Cs2SbCl6(1 1 2) surface (space group #141) by DFT (r2SCAN) -> work function 5.15 eV
Mn2IrPt(0 1 0) surface (space group #65) by DFT (r2SCAN) -> work function 3.86 eV
MnFeB(1 5 0) surface (space group #63) by DFT (r2SCAN) -> work function 4.50 eV
MnCo3(1 1 2) surface (space group #123) by DFT (r2SCAN) -> work function 4.22 eV
WNiB(2 1 0) surface (space group #62), no spin by DFT (r2SCAN) -> work function 5.01 eV
LiCoNi4Ga2 (space group R-3m), (01-15) surface by DFT-PBEsol -> work function 4.20 eV
Co5Si3(1 0 1) surface (space group #140) by DFT (r2SCAN) -> work function 4.78 eV
HgSnSe(0 2 1) surface (space group #67) by r²SCAN+rVV10 -> work function 4.14 eV
Nb2WCoB3(1 7 0) surface (space group #63) by DFT (r2SCAN) -> work function 4.14 eV
beta-FeB(2 1 1) surface by DFT (r2SCAN) -> work function 4.80 eV [lab value: FeB (Pnma): work function 3.6 eV]
Co2Pt3(0001) surface (space group #164) by DFT (r2SCAN) -> work function 4.95 eV
Mo3Mn(1 1 0) surface (space group #129) by DFT (r2SCAN) -> work function 4.55 eV